{"formula": "amorphous multicomponent oxide with In, Ga and Zn cations in a mole ratio of 5:1:6", "case": "O atom (bonded to 3 In and 1 Zn; to 3 In without the defect; 2.60 Å from the defect) at interstitial H (charge -1; as H on metal; nearest metals In at 1.9 Å, In at 2.0 Å, In at 2.2 Å, Zn at 2.9 Å and In at 3.5 Å)", "xc": "LAK on r2SCAN geometries", "remark": "such values missed their lab check; a learned potential made the glass; usually not the lowest form at this charge; includes a lasting rearrangement of the glass", "quadrupole coupling C_Q of ¹⁷O [MHz]": 1.62}
{"formula": "CF4 adsorbed on bare α-quartz SiO2(0001) with siloxane-bridge termination", "case": "molecular adsorbate, areal density 0.70 nm⁻²", "xc": "RPBE-D3//r2SCAN+rVV10", "remark": "not checked against measurements", "adsorption energy (negative if bound) [eV]": -0.14}
{"formula": "isolated C⁰–P⁰ atom pair", "case": "ΔE = E_pair − ΣE_atom, lowest electronic state identified", "xc": "scalar-relativistic Hartree-Fock", "remark": "not checked against measurements", "interaction energy (0.3 Å apart) [eV]": 976.5, "interaction energy (0.35 Å apart) [eV]": 678.0, "interaction energy (0.4 Å apart) [eV]": 481.6, "interaction energy (0.45 Å apart) [eV]": 350.3, "interaction energy (0.5 Å apart) [eV]": 261.0, "interaction energy (0.6 Å apart) [eV]": 155.2}
{"formula": "Pd2Tl", "sg": "Pnma, no. 62", "case": "after r2SCAN structural relaxation, unit cell with b < a < c", "xc": "PBEsol + Boltzmann transport with a constant relaxation time", "remark": "the same calculation in r2SCAN missed its lab check on Hall coefficients for a constant mean free path; so anisotropic that a polycrystal's value can lie far from the mean", "ordinary weak-field Hall coefficient at 295 K (negative if electron-like) (field along a) [×10⁻¹⁰ m³/C]": 0.160, "ordinary weak-field Hall coefficient at 295 K (negative if electron-like) (field along b) [×10⁻¹⁰ m³/C]": -1.87, "ordinary weak-field Hall coefficient at 295 K (negative if electron-like) (field along c) [×10⁻¹⁰ m³/C]": 3.27, "ordinary weak-field Hall coefficient at 295 K (negative if electron-like) (averaged over directions) [×10⁻¹⁰ m³/C]": 0.518}
{"formula": "wurtzite ZnO", "case": "missing Zn atom paired with Mg replacing Zn (v_Zn–Mg_Zn), charge 0, spin 1, about C1 symmetry, nucleus: Zn with 4 O at 1.93 to 2.01 Å, 3.97 Å from the atom with the most spin", "xc": "r2SCAN on HSE06 geometries", "remark": "the isotropic part lacks core polarization", "isotropic ⁶⁷Zn hyperfine coupling a [MHz]": -9.75, "axial ⁶⁷Zn hyperfine coupling b (A∥ = a + 2b) [MHz]": 1.26}
{"formula": "monoclinic HfO2", "sg": "P21/c", "case": "Si on Hf's site next to a vacancy of Hf, charge -3, spin 1/2, about C1 symmetry, nucleus: Hf with 7 O at 2.04 to 2.27 Å, 4.28 Å from the atom with the most spin", "xc": "DD-PBE0 on HSE06 geometries", "remark": "the isotropic part lacks core polarization", "isotropic ¹⁷⁷Hf hyperfine coupling a [MHz]": 1.80, "axial ¹⁷⁷Hf hyperfine coupling b (A∥ = a + 2b) [MHz]": 0.45}
{"formula": "*CH3CH2OH → *CH3CHOH + *H over Ru(0001)", "xc": "harmonic transition-state theory on rev-vdW-DF2", "remark": "this method missed its lab check on barriers", "log10 of the forward rate constant in s⁻¹ (200 °C)": 6.9, "log10 of the forward rate constant in s⁻¹ (300 °C)": 7.8, "log10 of the forward rate constant in s⁻¹ (400 °C)": 8.5, "log10 of the backward rate constant in s⁻¹ (300 °C, per site at unit coverages)": 5.8, "log10 of the reaction probability per collision from the gas (300 °C)": -1.6}
{"formula": "amorphous Ga2O3 (a-Ga2O3)", "case": "Ga atom (bonded to 4 O; 3.79 Å from the defect) at interstitial H (charge -1; as a hydroxyl; nearest metals Ga at 2.3 Å, Ga at 2.5 Å, Ga at 2.6 Å, Ga at 2.9 Å and Ga at 3.2 Å)", "xc": "LAK on r2SCAN geometries", "remark": "such values missed their lab check; a learned potential made the glass; metals trap two of the electrons, and in HSE06 such forms are almost never as stable as charge +1; includes a lasting rearrangement of the glass", "quadrupole coupling C_Q of ⁷¹Ga [MHz]": -17.1}
{"formula": "rutile GeO2", "sg": "P42/mnm", "case": "vacancy of O, charge 0, atom: O with 3 Ge at 1.81 to 1.89 Å, 3.9 Å from the defect", "xc": "r2SCAN ΔSCF", "remark": "such values missed their lab check", "core-level O 1s binding-energy shift (relative to the perfect crystal) [eV]": 0.42, "initial-state part of the O 1s shift (relative to the perfect crystal) [eV]": 0.32, "final-state (screening) part of the O 1s shift (relative to the perfect crystal) [eV]": 0.10}
{"formula": "SrHfO3 perovskite (2 Ga_Hf + 1 O vacancy per 8 f.u.)", "case": "lowest arrangement found, stress-free, space group Amm2, pseudocubic axes a ≤ b ≤ c, single domain at 0 K and fixed strain", "xc": "PBEsol", "remark": "the same calculation in r2SCAN+rVV10 missed its lab check; the cell is polar, so this may be a frozen ferroelectric's response; its symmetry isn't settled", "lowest principal static permittivity": 22.3, "middle principal static permittivity": 30.9, "highest principal static permittivity": 40.1}
{"formula": "beta-Si3N4", "sg": "P63/m", "case": "vacancy of N, on the N site with 3 Si neighbours at a mean 1.73 Å, net spin 0 μB at charge +1 and 1 μB at charge 0", "xc": "DD-r2SCAN", "mass-weighted displacement ΔQ between the charge states (+1/0) [amu^½ Å]": 2.37, "largest displacement of an atom between the charge states (+1/0) [Å]": 0.22}
{"formula": "Al3Sc", "sg": "Pm-3m", "case": "Cl trapped at a vacancy of Al, Cl next to 8 Al and 4 Sc", "xc": "r2SCAN", "vibrational energy ħω of Cl in the fixed host (lowest of three modes) [meV]": 7, "vibrational energy ħω of Cl in the fixed host (middle of three modes) [meV]": 7, "vibrational energy ħω of Cl in the fixed host (highest of three modes) [meV]": 17}
{"formula": "bcc Mo Σ9 (114)[1-10] symmetrical tilt grain boundary containing Al", "case": "sitting substitutionally on Mo positions, solute excess counted as 1.19 solute atoms per nm²", "xc": "r2SCAN + Landauer transport", "remark": "this method missed its lab check on pure metals' clean boundaries; may not be converged", "specific resistance added to the clean boundary's [fΩ m²]": -0.021, "specific resistance [fΩ m²]": 0.870, "mean electron reflection probability [%]": 51.7, "Landauer conductance per area [×10¹⁵ S/m²]": 0.5942}
{"formula": "pristine cobalt (0001) substrate", "case": "O atom (bonded to H and C, and to Co of the surface) of intact adsorbed iPrOH, areal coverage of 1.19 per square nanometer", "xc": "r2SCAN on r2SCAN+rVV10 geometries", "remark": "the hole is probably overscreened in this small cell", "Bader charge of O (with the core hole, counting its charge) [e]": -0.83, "adsorbate's gain of Bader electrons with the core hole (which overstates the charge transfer)": 0.39}
{"formula": "bare NiSi(010), in the setting Pnma, whose b is the shortest axis", "case": "Cl atom (in Cl2P; bonded to P) of reacted PCl3 (split into Cl2P (on Ni and Si) and Cl (on Si)), coverage 0.89 per nm²", "xc": "PBEsol ΔSCF on r2SCAN+rVV10 geometries", "remark": "not checked against measurements; the thin slab distorts; the surface is metastable, as it has a lower form; other products may be lower", "core-level Cl 2p3/2 binding-energy shift (relative to Cl bonded to P in gaseous PCl3, after adding the adsorbate-free surface's work function) [eV]": -2.62}
{"formula": "process H2O2 + Al(OH)2(SbH2)(H2O) → H2O + Al(OH)2(OSbH2)(H2O) in the aqueous phase", "case": "1 M in pure H2O, no dissociation, no explicit solvent waters", "xc": "r2SCAN-D4/SMD//B3LYP-D4", "remark": "checked against only a few measurements", "Gibbs energy of reaction at 25 °C [kJ/mol]": -425.5}
{"formula": "amorphous multicomponent oxide with In, Ga and Zn cations in a mole ratio of 10:1:1", "case": "In atom (bonded to 5 O; 3.47 Å from the defect) at an O vacancy (charge +2; the missing O was bonded to 3 In; nearest metals In at 2.3 Å, In at 2.5 Å, In at 3.0 Å, In at 3.2 Å and In at 3.5 Å)", "xc": "HSE06 on r2SCAN geometries", "remark": "such values missed their lab check, which had only other elements; a learned potential made the glass; the sign means little, as η is near 1", "quadrupole coupling C_Q of ¹¹⁵In [MHz]": -317}
{"formula": "12-formula-unit rutile TiO2 cell containing 3 Sc in place of Ti and 1 more in interstitial positions", "case": "lowest-energy arrangement identified, zero stress, space group P1, ideal rutile cell setting with a ≤ b", "xc": "PBEsol", "remark": "not checked against measurements; the rutile cell can't hold a distortion that may lower it; undoped rutile TiO2 comes out much too soft; includes local shifts around the defects", "mean polar displacement of Ti along a [Å]": 0.020, "mean polar displacement of Ti along b [Å]": 0.052, "mean polar displacement of Ti along c [Å]": 0.028, "ionic polarization from formal charges [μC/cm²]": 9.5}
{"formula": "the gas-phase ion-pair formation e⁻ + POBr3 → PBr3⁺ + O⁻ + e⁻", "xc": "r2SCAN-D4//ωB97X-D3(BJ)", "remark": "not checked against measurements", "thermochemical threshold energy at 0 K [eV]": 12.82}
{"formula": "t-ZrO2", "case": "Se replacing O (Se_O)", "xc": "DD-RSH-CAM", "remark": "this charge state isn't settled", "distance from the Se atom to its nearest neighbour, Zr (charge -3) [Å]": 2.54, "displacement of the Se atom from the lattice site (charge -3) [Å]": 0.37, "distance from the Se atom to its nearest neighbour, Zr (charge -4) [Å]": 2.55, "displacement of the Se atom from the lattice site (charge -4) [Å]": 0.39}
{"formula": "Pt", "sg": "Fm-3m, no. 225", "case": "unsupported 4.98-nm-thick nanosheet with (111) faces, made, 22 ML thick", "xc": "r2SCAN on rescaled PBEsol geometries", "remark": "not checked against measurements", "excess energy over the bulk crystal (0 K) [eV/atom]": 0.064, "excess energy per nominal surface area (0 K) [J/m²]": 1.66}
{"formula": "CuAl2", "sg": "I4/mcm, no. 140", "case": "Al vacancy hopping, self-diffusion, X-rich limits taken at the pure elements or where vacancies form spontaneously, without other compounds of the system", "xc": "PBEsol on r2SCAN geometries", "remark": "the same calculation in r2SCAN missed its lab check; diffusion in real samples may be far faster", "activation energy of diffusion with equilibrium vacancies (Cu-rich) [eV]": 1.78, "activation energy of diffusion with equilibrium vacancies (Al-rich) [eV]": 2.04}
{"formula": "undercoordinated Si atom with three O neighbours near the interface in model 3 of SiO2 on Si(001)", "case": "3.6 Å into the amorphous SiO2 from interface 2, total charge 0, reaction: Si• + H2 → Si-H + H", "xc": "HSE06", "remark": "one path at one site in one model; this method missed its lab check", "energy of the initial state relative to the neutral dangling bond alone and H2 in the gas [eV]": 0.02, "energy of the transition state relative to the neutral dangling bond alone and H2 in the gas [eV]": 0.48, "energy of the final state relative to the neutral dangling bond alone and H2 in the gas [eV]": 0.32, "reaction energy from separated reactants to separated products [eV]": 0.30}
{"formula": "SiO2-covered Si3N4", "case": "Si atom (bonded to 4 N at 1.66 to 1.75 Å; 5.9 Å into the amorphous Si3N4 from the interface) in a stack", "xc": "r2SCAN ΔSCF on HSE06 geometries", "remark": "atoms' shifts narrowly missed their lab check; one small model of the interface; the frozen core made Si's shifts 12% too large in test molecules", "core-level Si 2p binding-energy shift (relative to the mean line inside the amorphous Si3N4) [eV]": -0.37}